Computed values

According to WC, Mg2AuAg [Fm-3m] has a density of states N(E) averaged over approximately E_F ± 0.2 eV of 0.272 states/eV per atom and an average Fermi velocity of 12.69 10⁵ m/s.
According to hybrid DFT (HSE06), the (100) surface of Rh4CoNi5 [C2/m] (12.8 Å film) (remark: doubtful: the run may have ended in a false, metastable or unconverged electronic or spin state) has a density of states N(E) averaged over approximately E_F ± 0.2 eV of 0.367 states/eV per atom and a spin polarisation of the electronic states near the Fermi level of -33.74 %.
At the DFT-PBEsol level, the (100) surface of Cu2PS4 [I-42m] (13.3 Å film) shows a density of states N(E) averaged over approximately E_F ± 0.2 eV of 0.852 states/eV per atom.
At the r2SCAN+D3(BJ) level, Ta4AuSiC2 [P-6m2, #187] shows a density of states N(E) averaged over approximately E_F ± 0.2 eV of 0.382 states/eV per atom.
According to hybrid DFT (HSE06), the YCoSi (100) surface [P4/nmm, #129] (t_film = 9.8 Å) has a density of states N(E) averaged over approximately E_F ± 0.2 eV of 0.269 states/eV per atom.
According to DFT-PBEsol, the (101) surface of Ti6CSb2 [Fm-3m] (4.8 Å film) has a density of states N(E) averaged over approximately E_F ± 0.2 eV of 1.302 states/eV per atom.
At the rev-vdW-DF2 level, the (11-20) surface of In3Se [R-3m] (7.8 Å film) (remark: doubtful) shows a density of states N(E) averaged over approximately E_F ± 0.2 eV of 0.373 states/eV per atom.
At the r2SCAN+D3(BJ)-ATM+SOC level, the Y2IrSi (010) surface [Amm2, #38] (t_film = 4.1 Å) shows a density of states N(E) averaged over approximately E_F ± 0.2 eV of 0.976 states/eV per atom.
At the DFT-PBEsol level, the Ag2Cu3Al8 (110) surface [Cmmm, #65] (t_film = 6.8 Å) (remark: doubtful) shows a density of states N(E) averaged over approximately E_F ± 0.2 eV of 0.385 states/eV per atom.
At the r2SCAN+SOC level, the (100) surface of IrRh3 [I4/mmm] (5.7 Å film) shows a density of states N(E) averaged over approximately E_F ± 0.2 eV of 1.387 states/eV per atom.
At the DFT-PBEsol level, V5Mo [C2/m, #12] shows a density of states N(E) averaged over approximately E_F ± 0.2 eV of 1.408 states/eV per atom.
According to WC, the (100) surface of CoPt3 [I4/mmm] (7.6 Å film) has a density of states N(E) averaged over approximately E_F ± 0.2 eV of 1.556 states/eV per atom, a spin polarisation of the electronic states near the Fermi level of -47.19 % and a maximum atom-resolved spin moment of 2.113 μ_B.
According to DFT (r2SCAN), the LiC6 (10-10) surface [P6/mmm, #191] (t_film = 11.2 Å) has a density of states N(E) averaged over approximately E_F ± 0.2 eV of 0.266 states/eV per atom.
At the hybrid DFT (HSE06) level, the Hf5Rh4Cu (110) surface [P4/mmm, #123] (t_film = 9.2 Å) shows a density of states N(E) averaged over approximately E_F ± 0.2 eV of 0.445 states/eV per atom.
At the hybrid DFT (HSE06) level, the (10-10) surface of TiTaAl [P63/mmc] (11.8 Å film) shows a density of states N(E) averaged over approximately E_F ± 0.2 eV of 0.496 states/eV per atom.
At the DFT-PBEsol level, Zr3Ir2RhGa3 [P-62m, #189] shows a density of states N(E) averaged over approximately E_F ± 0.2 eV of 0.520 states/eV per atom.
At the DFT (r2SCAN) level, ScNi2Ga [Fm-3m, #225] shows a density of states N(E) averaged over approximately E_F ± 0.2 eV of 0.585 states/eV per atom and an average Fermi velocity of 4.847 10⁵ m/s.
At the DFT (r2SCAN) level, the (001) surface of Ag2Cu [Fmmm] (16.4 Å film) shows a density of states N(E) averaged over approximately E_F ± 0.2 eV of 0.267 states/eV per atom.
According to DFT-PBEsol, the Rh2ZnIn5 (001) surface [P4_2/m, #84] (t_film = 7.1 Å) has a density of states N(E) averaged over approximately E_F ± 0.2 eV of 0.550 states/eV per atom.
According to DFT-PBEsol, the (11-20) surface of Sn4SbP2 [R-3m] (10.2 Å film) has a density of states N(E) averaged over approximately E_F ± 0.2 eV of 0.380 states/eV per atom.
At the DFT-PBEsol level, the (11-20) surface of HfTi2MoN4 [P-3m1] (4.4 Å film) shows a density of states N(E) averaged over approximately E_F ± 0.2 eV of 0.772 states/eV per atom.
According to hybrid DFT (HSE06), ordered Hf0.5Ti1.5Mn [P4/mmm, #123] has a density of states N(E) averaged over approximately E_F ± 0.2 eV of 0.658 states/eV per atom.
At the DFT-PBEsol level, the BaCo2Si2 (100) surface [I4/mmm, #139] (t_film = 7.8 Å) shows a density of states N(E) averaged over approximately E_F ± 0.2 eV of 0.994 states/eV per atom.
According to vdW-DF-cx, the Y5PtS4 (100) surface [I4/mmm, #139] (t_film = 3.9 Å) has a density of states N(E) averaged over approximately E_F ± 0.2 eV of 1.317 states/eV per atom.